First-principles data

MgBa2As2 (space group P21/c, no. 14); r²SCAN+rVV10; average volume of barium atoms by Bader partitioning 30.2 Å3; average volume of magnesium atoms by Bader partitioning 7.2 Å3; average volume of arsenic atoms by Bader partitioning 45.5 Å3
Cs3B6H12Se4Br (space group P63mc, no. 186); r²SCAN; average volume of cesium atoms by Bader partitioning 38.7 Å3; average volume of boron atoms by Bader partitioning 4.3 Å3; average volume of hydrogen atoms by Bader partitioning 11.2 Å3; average volume of selenium atoms by Bader partitioning 29.4 Å3; average volume of bromine atoms by Bader partitioning 45.4 Å3
CsBaPSe4 (space group P21/m); r²SCAN+rVV10; average volume of cesium atoms by Bader partitioning 39.1 Å3; average volume of barium atoms by Bader partitioning 27.2 Å3; average volume of phosphorus atoms by Bader partitioning 14.5 Å3; average volume of selenium atoms by Bader partitioning 36.9 Å3
Bi4Sr3BaO12 (space group P1, no. 1); r²SCAN; average volume of barium atoms by Bader partitioning 23.3 Å3; average volume of strontium atoms by Bader partitioning 17.2 Å3; average volume of bismuth atoms by Bader partitioning 14.9 Å3; average volume of oxygen atoms by Bader partitioning 15.1 Å3
Cu2YB2C (space group I4/mmm, no. 139); r²SCAN; average volume of yttrium atoms by Bader partitioning 13.5 Å3; average volume of copper atoms by Bader partitioning 12.4 Å3; average volume of boron atoms by Bader partitioning 7.6 Å3; average volume of carbon atoms by Bader partitioning 14.9 Å3
MnTeO4 (space group P21/c, no. 14); r²SCAN+U; average volume of manganese atoms by Bader partitioning 10.1 Å3; average volume of tellurium atoms by Bader partitioning 8.8 Å3; average volume of oxygen atoms by Bader partitioning 13.1 Å3
Ag2Rh3Ca8 (space group Cmmm, no. 65); r²SCAN; average volume of calcium atoms by Bader partitioning 16.7 Å3; average volume of rhodium atoms by Bader partitioning 40.2 Å3; average volume of silver atoms by Bader partitioning 49.5 Å3
FeRaTeO6 (space group P312, no. 149); r²SCAN+U; average volume of radium atoms by Bader partitioning 29.9 Å3; average volume of iron atoms by Bader partitioning 7.1 Å3; average volume of tellurium atoms by Bader partitioning 8.7 Å3; average volume of oxygen atoms by Bader partitioning 15.5 Å3
V6FePt (space group Pm-3); r²SCAN; average volume of vanadium atoms by Bader partitioning 11.2 Å3; average volume of iron atoms by Bader partitioning 16.4 Å3; average volume of platinum atoms by Bader partitioning 22.0 Å3
BaYAg10 (space group Pmmm); r²SCAN; average volume of barium atoms by Bader partitioning 27.0 Å3; average volume of yttrium atoms by Bader partitioning 18.6 Å3; average volume of silver atoms by Bader partitioning 21.2 Å3
GaPBr (space group R-3m); r²SCAN+rVV10; average volume of gallium atoms by Bader partitioning 14.2 Å3; average volume of phosphorus atoms by Bader partitioning 23.7 Å3; average volume of bromine atoms by Bader partitioning 36.5 Å3
DyPr2Cs3S6 (space group C2/m, no. 12); r²SCAN+rVV10; average volume of cesium atoms by Bader partitioning 36.2 Å3; average volume of praseodymium atoms by Bader partitioning 20.1 Å3; average volume of dysprosium atoms by Bader partitioning 16.1 Å3; average volume of sulfur atoms by Bader partitioning 33.4 Å3
CrAg2KCl6 (space group R3, no. 146); r²SCAN+U+rVV10; average volume of potassium atoms by Bader partitioning 20.1 Å3; average volume of silver atoms by Bader partitioning 20.3 Å3; average volume of chromium atoms by Bader partitioning 9.2 Å3; average volume of chlorine atoms by Bader partitioning 28.4 Å3
Al2Co3Y (space group P6/mmm, no. 191); r²SCAN; average volume of yttrium atoms by Bader partitioning 15.1 Å3; average volume of cobalt atoms by Bader partitioning 19.4 Å3; average volume of aluminum atoms by Bader partitioning 7.7 Å3
SrPd2Ge (space group R-3m); r²SCAN; average volume of strontium atoms by Bader partitioning 20.0 Å3; average volume of palladium atoms by Bader partitioning 23.1 Å3; average volume of germanium atoms by Bader partitioning 21.2 Å3
CrPaO5 (space group C2); r²SCAN; average volume of chromium atoms by Bader partitioning 6.4 Å3; average volume of protactinium atoms by Bader partitioning 15.4 Å3; average volume of oxygen atoms by Bader partitioning 13.5 Å3